We ran r²SCAN on NbTaAl2O8 in Pnc2 (at 12 GPa) and found that its hole mass (harmonic mean over directions) is 1.452 m_e.